r2SCAN+U run on BaCrF₇ [P2₁/c, #14] finished: Cr quadrupolar coupling magnitude = 30.9 MHz, highest ν_NQR(Cr) = 16.2 MHz
r2SCAN run on AgMoPd₂ [P4/mmm, #123] finished: Pd quadrupolar coupling magnitude = 4.48 MHz, highest ν_NQR(Pd) = 1.34 MHz, zz component of the Ag electric-field-gradient tensor in its principal axis system = 2.38 ×10²¹ V/m², Ag quadrupolar asymmetry parameter η_Q = 0.00
r2SCAN+rVV10 run on BaCs₂I₆Li₂ [C2/m, #12] finished: Li quadrupolar coupling magnitude = 0.200 MHz, highest ν_NQR(Li) = 0.100 MHz, zz component of the Ba electric-field-gradient tensor in its principal axis system = -5.04 ×10²¹ V/m², Ba quadrupolar asymmetry parameter η_Q = 0.11, Ba quadrupolar coupling magnitude = 28.8 MHz, highest ν_NQR(Ba) = 14.4 MHz
r2SCAN+U+rVV10 run on Br₈Fe₂NaRb [C2/m, #12] finished: Na quadrupolar coupling magnitude = 0.514 MHz, highest ν_NQR(Na) = 0.257 MHz, zz component of the Fe electric-field-gradient tensor in its principal axis system = -1.78 ×10²¹ V/m², Fe quadrupolar asymmetry parameter η_Q = 0.03
r2SCAN run on BaCuZnSi2 [I-4m2] finished: Cu quadrupolar coupling magnitude = 5.74 MHz, highest ν_NQR(Cu) = 2.87 MHz, zz component of the Zn electric-field-gradient tensor in its principal axis system = -2.05 ×10²¹ V/m², Zn quadrupolar asymmetry parameter η_Q = 0.00, Zn quadrupolar coupling magnitude = 6.05 MHz, highest ν_NQR(Zn) = 1.81 MHz
r2SCAN run on Ca₂MgZn [P4/mmm, #123] finished: Mg quadrupolar coupling magnitude = 2.21 MHz, highest ν_NQR(Mg) = 0.664 MHz, zz component of the Zn electric-field-gradient tensor in its principal axis system = 1.27 ×10²¹ V/m², Zn quadrupolar asymmetry parameter η_Q = 0.00, Zn quadrupolar coupling magnitude = 3.76 MHz, highest ν_NQR(Zn) = 1.13 MHz
r2SCAN run on AlMg₂Pd₂ [C2/c, #15] finished: Pd quadrupolar coupling magnitude = 204 MHz, highest ν_NQR(Pd) = 60.7 MHz, zz component of the Al electric-field-gradient tensor in its principal axis system = -3.30 ×10²¹ V/m², Al quadrupolar asymmetry parameter η_Q = 0.32, Al quadrupolar coupling magnitude = 11.7 MHz, highest ν_NQR(Al) = 3.44 MHz
r2SCAN run on Eu₂H₄Li [I4/mmm, #139] finished: Eu quadrupolar coupling magnitude = 35.0 MHz, highest ν_NQR(Eu) = 10.5 MHz
r2SCAN run on BPdTi [Cmcm, #63] finished: Pd quadrupolar coupling magnitude = 153 MHz, highest ν_NQR(Pd) = 45.8 MHz, zz component of the B electric-field-gradient tensor in its principal axis system = -0.35 ×10²¹ V/m², B quadrupolar asymmetry parameter η_Q = 0.11, B quadrupolar coupling magnitude = 0.340 MHz, highest ν_NQR(B) = 0.170 MHz
r2SCAN run on Cu2MgSiSe4 [Pmn21] finished: Mg quadrupolar coupling magnitude = 2.09 MHz, highest ν_NQR(Mg) = 0.627 MHz, zz component of the Si electric-field-gradient tensor in its principal axis system = 0.26 ×10²¹ V/m², Si quadrupolar asymmetry parameter η_Q = 0.76
r2SCAN+rVV10 run on Br₂ClPbTl [Cmcm, #63] finished: Br quadrupolar coupling magnitude = 85.0 MHz, highest ν_NQR(Br) = 42.6 MHz, zz component of the Cl electric-field-gradient tensor in its principal axis system = 5.19 ×10²¹ V/m², Cl quadrupolar asymmetry parameter η_Q = 0.63, Cl quadrupolar coupling magnitude = 10.3 MHz, highest ν_NQR(Cl) = 5.46 MHz
r2SCAN+rVV10 run on Bi₂La₃S [P3̄m1, #164] finished: S quadrupolar coupling magnitude = 2.74 MHz, highest ν_NQR(S) = 1.37 MHz
r2SCAN run on TiMo2S4 [C2/m] finished: Mo quadrupolar coupling magnitude = 1.79 MHz, highest ν_NQR(Mo) = 0.514 MHz
r2SCAN run on NiRhSb₂Sr [P4/nmm, #129] finished: Ni quadrupolar coupling magnitude = 2.11 MHz, highest ν_NQR(Ni) = 1.05 MHz, zz component of the Rh electric-field-gradient tensor in its principal axis system = -4.02 ×10²¹ V/m², Rh quadrupolar asymmetry parameter η_Q = 0.00
r2SCAN+U+rVV10 run on Rb3KMn2Cl8 [P-3m1] finished: Mn quadrupolar coupling magnitude = 29.5 MHz, highest ν_NQR(Mn) = 8.85 MHz
r2SCAN run on As₂BaCu₂Sr [P3̄m1, #164] finished: Sr quadrupolar coupling magnitude = 12.2 MHz, highest ν_NQR(Sr) = 2.04 MHz, zz component of the Cu electric-field-gradient tensor in its principal axis system = 10.9 ×10²¹ V/m², Cu quadrupolar asymmetry parameter η_Q = 0.00, Cu quadrupolar coupling magnitude = 57.9 MHz, highest ν_NQR(Cu) = 28.9 MHz
r2SCAN+rVV10 run on Br₆In₂NaSc [R3, #146] finished: Sc quadrupolar coupling magnitude = 1.54 MHz, highest ν_NQR(Sc) = 0.330 MHz
r2SCAN run on GaPdZr [P6₃/mmc, #194] finished: Pd quadrupolar coupling magnitude = 155 MHz, highest ν_NQR(Pd) = 46.5 MHz, zz component of the Ga electric-field-gradient tensor in its principal axis system = 10.6 ×10²¹ V/m², Ga quadrupolar asymmetry parameter η_Q = 0.00, Ga quadrupolar coupling magnitude = 44.0 MHz, highest ν_NQR(Ga) = 22.0 MHz
r2SCAN run on Al₂La₅Sb [I4/mcm, #140] finished: Sb quadrupolar coupling magnitude = 17.9 MHz, highest ν_NQR(Sb) = 5.36 MHz
r2SCAN run on BiGeO₆Rh [P3̄1c, #163] finished: O quadrupolar coupling magnitude = 5.37 MHz, highest ν_NQR(O) = 1.56 MHz
r2SCAN+rVV10 run on KNaNpSe₃ [P2₁/m, #11] finished: Na quadrupolar coupling magnitude = 0.516 MHz, highest ν_NQR(Na) = 0.270 MHz
r2SCAN run on BaC₂MgO₆ [R3̄, #148] finished: O quadrupolar coupling magnitude = 7.56 MHz, highest ν_NQR(O) = 2.00 MHz
r2SCAN+rVV10 run on CaCl₂O₄ [Ccce, #68] finished: Cl quadrupolar coupling magnitude = 109 MHz, highest ν_NQR(Cl) = 56.7 MHz, zz component of the O electric-field-gradient tensor in its principal axis system = 23.6 ×10²¹ V/m², O quadrupolar asymmetry parameter η_Q = 0.30, O quadrupolar coupling magnitude = 14.6 MHz, highest ν_NQR(O) = 4.30 MHz
r2SCAN run on KLuP₂S₆ [P1̄, #2] finished: Lu quadrupolar coupling magnitude = 893 MHz, highest ν_NQR(Lu) = 190 MHz
r2SCAN+rVV10 run on HoLiSe₃Sr [C2/m, #12] finished: Sr quadrupolar coupling magnitude = 22.6 MHz, highest ν_NQR(Sr) = 3.77 MHz
r2SCAN+rVV10 run on C₅H₃CuIN₃S [P2₁/c, #14] finished: S quadrupolar coupling magnitude = 35.0 MHz, highest ν_NQR(S) = 17.6 MHz, zz component of the I electric-field-gradient tensor in its principal axis system = 112 ×10²¹ V/m², I quadrupolar asymmetry parameter η_Q = 0.13, I quadrupolar coupling magnitude = 1865 MHz, highest ν_NQR(I) = 558 MHz
r2SCAN run on AuSc₂Zn [Pmmn, #59] finished: Zn quadrupolar coupling magnitude = 6.69 MHz, highest ν_NQR(Zn) = 1.89 MHz
r2SCAN run on NiPd₆V₂ [Fmmm, #69] finished: Ni quadrupolar coupling magnitude = 12.3 MHz, highest ν_NQR(Ni) = 6.65 MHz
r2SCAN run on Ca2Rh3PdGe4 [P-4m2] finished: Pd quadrupolar coupling magnitude = 74.2 MHz, highest ν_NQR(Pd) = 22.3 MHz
r2SCAN run on As₂BiHf₄Sb [P6̄m2, #187] finished: Sb quadrupolar coupling magnitude = 47.4 MHz, highest ν_NQR(Sb) = 14.2 MHz, zz component of the As electric-field-gradient tensor in its principal axis system = 0.93 ×10²¹ V/m², As quadrupolar asymmetry parameter η_Q = 0.00, As quadrupolar coupling magnitude = 7.00 MHz, highest ν_NQR(As) = 3.50 MHz
r2SCAN+U run on Cl₂F₂K₂Mn [I4/mmm, #139] finished: Mn quadrupolar coupling magnitude = 1.49 MHz, highest ν_NQR(Mn) = 0.448 MHz, zz component of the Cl electric-field-gradient tensor in its principal axis system = 5.13 ×10²¹ V/m², Cl quadrupolar asymmetry parameter η_Q = 0.00, Cl quadrupolar coupling magnitude = 10.1 MHz, highest ν_NQR(Cl) = 5.07 MHz
r2SCAN run on Ga₂Si₂Sr [I4/mmm, #139] finished: Ga quadrupolar coupling magnitude = 21.4 MHz, highest ν_NQR(Ga) = 10.7 MHz, zz component of the Si electric-field-gradient tensor in its principal axis system = -0.25 ×10²¹ V/m², Si quadrupolar asymmetry parameter η_Q = 0.00